Computed values

When VFeSb (F-43m) (at 4 GPa) is calculated with DFT (PBEsol), the atomic volume is 15 Å³ per atom.